Q: What does r²SCAN give for La2AuZn3Ge4 in P-4m2?
A: The width of hyperbolic range is 0.10 eV and the mean interband ε2 from 800 to 2500 nm is 33.

Q: What does r²SCAN give for SrLaPt8B2 in P6/mmm?
A: The width of hyperbolic range is 0.00 eV and the mean interband ε2 from 800 to 2500 nm is 39.

Task: estimate the r²SCAN result for ZrCuAu2Zn2 in P-3m1.
Answer: width of hyperbolic range 0.00 eV and mean interband ε2 from 800 to 2500 nm 39

Task: estimate the r²SCAN result for Ag5Zn6 in Immm.
Answer: width of hyperbolic range 0.00 eV and mean interband ε2 from 800 to 2500 nm 41

Task: estimate the r²SCAN result for CrMnPd4Ga2 in P4/mmm.
Answer: width of hyperbolic range 0.00 eV and mean interband ε2 from 800 to 2500 nm 34

Task: estimate the r²SCAN result for CaScB12 in P4/mmm.
Answer: width of hyperbolic range 0.46 eV and mean interband ε2 from 800 to 2500 nm 3.7

Q: What does r²SCAN+rVV10 give for GST-415 (Ge4SbTe5) in Immm?
A: The width of hyperbolic range is 0.00 eV and the mean interband ε2 from 800 to 2500 nm is 84.

Task: estimate the r²SCAN result for Sr2Pd2Au in Immm.
Answer: width of hyperbolic range 0.00 eV and mean interband ε2 from 800 to 2500 nm 20

Q: What does r²SCAN give for SrIrPdIn2 in P4/nmm?
A: The width of hyperbolic range is 0.00 eV and the mean interband ε2 from 800 to 2500 nm is 36.

Q: What does r²SCAN give for HfZr2Ni2 in P4/mbm?
A: The width of hyperbolic range is 0.00 eV and the mean interband ε2 from 800 to 2500 nm is 56.

Task: estimate the r²SCAN result for Y4Ni3Au in Pmm2.
Answer: width of hyperbolic range 0.00 eV and mean interband ε2 from 800 to 2500 nm 36

Q: What does r²SCAN give for Mg2Rh2In3 in C2/m?
A: The width of hyperbolic range is 0.00 eV and the mean interband ε2 from 800 to 2500 nm is 29.

Q: What does r²SCAN give for Mg14NiCu in Amm2?
A: The width of hyperbolic range is 0.00 eV and the mean interband ε2 from 800 to 2500 nm is 61.

Task: estimate the r²SCAN result for AgZnAl2 in R3m.
Answer: width of hyperbolic range 0.00 eV and mean interband ε2 from 800 to 2500 nm 100

Q: What does r²SCAN give for Sr2Ni3CuSb4 in P-4m2?
A: The width of hyperbolic range is 0.00 eV and the mean interband ε2 from 800 to 2500 nm is 25.

Task: estimate the r²SCAN result for BaPdAuSn2 in P4/nmm.
Answer: width of hyperbolic range 0.00 eV and mean interband ε2 from 800 to 2500 nm 30